Calculated properties

* hydroxylated α-cristobalite SiO2(101) (single silanols, 4.9 OH/nm²), band of the O-H stretch of hydrogen-bonded OH bonded to Si (one mode per cell) at the reacting site after the step O-H* + HfCl4 → O-HfCl3* + HCl, cell covering 1.6 square nanometres: rev-vdW-DF2 (remark: not checked against measurements; the product may have lower forms) infrared intensity per cell for polarization perpendicular to the surface 120 km/mol
* clean Si(111)-2×2 with adatoms, band of the Si-H stretch of SiH bonded to two Cl and Si (one mode per cell) at the reacting site after the step SiH2Cl2(g) → SiHCl2* + H* (at an adatom and the nearest rest atom (bare Si and bare Si)), cell covering 1.5 square nanometres: GGA-PBEsol (remark: not checked against measurements; the product may have lower forms) infrared intensity per cell for polarization perpendicular to the surface 17 km/mol
* OH-terminated amorphous InGaZnO4 (6.9 OH nm⁻²), band of the O-H stretch of hydrogen-bonded OH bonded to Ga and In (one mode per cell) at the reacting site before the step O-MoO2Cl* + H2O → O-MoO2(OH)* + HCl (earlier: MoO2Cl2 binds at O-H and loses Cl as HCl), cell covering 1.2 square nanometres: r²SCAN+rVV10 (remark: not checked against measurements; one small patch, and a learned potential made the glass) infrared intensity per cell for polarization perpendicular to the surface 86 km/mol
* pristine m-HfO2(-111) surface, band of the umbrella of CH3 bonded to N (mixed with the antisymmetric deformation of CH3 bonded to Si; 4 modes per cell) at the reacting site after the step SiMe2(NMe2)2 → SiMe2(NMe2)* + NMe2*, cell covering 1.3 square nanometres: r²SCAN+rVV10 (remark: not checked against measurements; the product may have lower forms) infrared intensity per cell for polarization perpendicular to the surface 0.7 km/mol
* β-Si3N4(0001) covered with NH2 (6.0 nm⁻²) and NH (6.0 nm⁻²), band of the antisymmetric Si-Cl stretch of Cl bonded to Si (mixed with the symmetric Si-N stretch of NH bonded to two Si; 2 modes per cell) at the reacting site after the step N-H* + SiCl4 → N-SiCl3* + HCl, cell covering 1.5 square nanometres: GGA-PBEsol (remark: not checked against measurements; the product may have lower forms; less sure, as it couples to atoms that were held; rough, from few k-points) per-cell infrared absorption intensity summed over x and y in the surface plane 290 km/mol
* clean Ru(0001), band of the skeletal bend at Co bonded to six C and three Ru (mixed with the skeletal bend at Ru bonded to C, O and 9 Ru; one mode per cell) at the reacting site after the step CoCp(CO)2 → Co(C5H5)(CO)* + CO*, cell covering 1.0 square nanometres: r²SCAN+rVV10 (remark: not checked against measurements; the product may have lower forms) infrared intensity per cell for polarization perpendicular to the surface 6.1 km/mol
* hydroxyl-terminated hexagonal La2O3(0001) with a surface OH density of 10.0 nm⁻², band of the bend of OH bonded to Hf and two La (the 3rd highest in wavenumber of 4 such; one mode per cell) at the reacting site after the step O-HfCl3* + H2O → O-HfCl2(OH)* + HCl (earlier: HfCl4 binds at O-H and loses Cl as HCl), cell covering 1.2 square nanometres: r²SCAN+rVV10 (remark: not checked against measurements; one of several forms of this termination; the product may have lower forms; less sure, as it couples to atoms that were held) infrared intensity per cell for polarization perpendicular to the surface 23 km/mol
* OH-terminated amorphous Al2O3 (7.2 OH nm⁻²), band of the bend of OH bonded to Al (mixed with the antisymmetric Al-O stretch of OH bonded to three Al; the lower in wavenumber of 2 such; one mode per cell) at the reacting site before the step O-H* + HfCl4 → O-HfCl3* + HCl, cell covering 1.1 square nanometres: rev-vdW-DF2 (remark: not checked against measurements; one small patch, and a learned potential made the glass; other bonds also changed, which the equation doesn't show; less sure, as it couples to atoms that were held) infrared intensity per cell for polarization perpendicular to the surface 37 km/mol